Ru4SeS7 (Pm)
functional: r²SCAN
net magnetic moment: 0.00 μB per atom